- Sn2PbK2Se4 (C2/m), (010) facet, slab thickness = 4.2 Å: HISS+SOC calculated smallest direct gap 1.771 eV
- Ga2GeO5 (Pnnm), S_O center (site 2 of 4), 1 out of 20: optB86b-vdW (remark: doubtful: it includes the strain energy of another functional's geometry) substitution energy 3.16 eV
- PbNb5Ta3 (Imm2): r2SCAN+rVV10 volume 18.6 Å³ per atom
- Zn3Ca2 (P4/mbm), (100) facet, slab thickness = 14.1 Å: DFT-r2SCAN (remark: doubtful) density of states within about 0.2 eV of the Fermi level 0.591 states/eV per atom
- CuNi4Ta (F-43m), Al_Ni center, 1 out of 16: DFT-PBEsol density of states within about 0.4 eV of the Fermi level 0.704 states/eV per atom
- VPt7 (I4/mmm): DFT-PBEsol volume 14.7 Å³ per atom
- Ga3In2NiY3 (P-62m), (10-10) facet, slab thickness = 6.1 Å: r2SCAN+rVV10 work function 3.61 eV
- orthorhombic silicon diphosphide (Pnma), free-standing 2D crystal, 1-layer-thick film: MACE-MPA-0+D3(BJ) (machine-learned potential) cleavage energy 0.58 J/m²
- ZnCo2Si (Fm-3m), Sb_Si center, 1 out of 8: DFT-PBEsol spin polarisation near the Fermi level 9.61 %, largest spin moment on one atom 0.209 μB
- AlCo2YC (Cmcm), Hf_Y center, 1 out of 6: DFT-r2SCAN lattice constant a 3.755 Å, lattice constant b 10.52 Å, lattice constant c 6.765 Å, mean distance from the doped site to its 4 nearest neighbours 2.491 Å, change in volume per atom -1.722 %
- Rh2ScSi (I4/mmm), (100) facet, slab thickness = 8.2 Å: DFT-r2SCAN work function 3.87 eV
- Mo2Ti3 (R-3m), (0001) facet, slab thickness = 4.6 Å: EAM (force field) surface energy 1.89 J/m²
- Al3Ga2O8 (C2/m), P_O center (site 1 of 3), 1 out of 16: DFT-PBEsol density of states within about 0.4 eV of the Fermi level 0.101 states/eV per atom
- Al2Ag2La (I4/mmm): DFT-PBEsol volume 20.9 Å³ per atom
- In6N2P3Sb (Pm), Te_P center (site 2 of 3), 1 out of 6: DFT-r2SCAN density of states within about 0.4 eV of the Fermi level 0.140 states/eV per atom
- Al6PtY2Ge4 (R-3m), neutral Ge_Al center (next to 3 Ge and 1 Pt), vs. pure elements, 52 atoms/cell: DFT-r2SCAN formation energy 1.40 eV
- Al2Co3W (P4/mmm): PBEsol+SOC density of states within about 0.2 eV of the Fermi level 0.463 states/eV per atom
- cubic hafnium vanadate (Pa-3), Ge_V center, 1 out of 8: r2SCAN+rVV10 substitution energy 5.43 eV
- Al5Cu4Co (C2/m), (010) facet, slab thickness = 4.0 Å: DFT-PBEsol magnetic moment 0.06 μB per atom
- Y3Sb2S (P-3m1), (10-10) facet, slab thickness = 10.8 Å: DFT-r2SCAN work function 3.35 eV
- Ga5Al3P8 (Pmm2), neutral Al vacancy (site 1 of 2), 32-atom cell: DFT-PBEsol mean outward shift of the defect site's first shell of neighbours -0.209 Å, largest shift of a host atom 0.323 Å
- Ir3Sc4 (R-3m): PET-OMat-S (machine-learned potential) (remark: without LO-TO splitting) highest zone-center phonon 264 cm⁻¹
- ordered PbSnS1.5Se0.5 (R-3m), (10-10) facet, slab thickness = 6.0 Å: DFT-PBEsol calculated band gap 0.00 eV
- Ca2H3Br (P-3m1), (11-20) facet, slab thickness = 11.6 Å: MGGAC ionization energy 3.88 eV
- AlTaZrC (P6_3mc), (10-10) facet, slab thickness = 8.2 Å: HSE12s work function 4.01 eV
- InMg2LiSe4 (Ama2): DFT-PBEsol electron effective mass 0.16 electron masses
- ordered Hf2Pt2Al0.5In0.5Sb (I-4): DFT-PBEsol transverse speed of sound in a polycrystal 2.312 km/s, elastic Debye temperature 281.1 K, hole mass (harmonic mean over directions) 0.493 m_e
- GaPtSc (P31m), Cd_Ga center, 1 out of 9: DFT-PBEsol substitution energy 0.93 eV
- SnZr2 (Pnma), (100) facet, slab thickness = 5.9 Å: DFT-r2SCAN density of states within about 0.2 eV of the Fermi level 1.061 states/eV per atom
- SnSr2Sb2 (P4/mbm), (100) facet, slab thickness = 8.2 Å: DFT-HSE06 (remark: doubtful: it includes the strain energy of another functional's geometry) surface energy 0.46 J/m²
- PdHfSb (Pnma), (010) facet, slab thickness = 10.9 Å: BLYP work function 3.62 eV
- 6H-zinc monosulfide, Te_Zn center (site 2 of 3), 1 out of 24: DFT (LDA) (remark: doubtful: it includes the strain energy of another functional's geometry) substitution energy 4.00 eV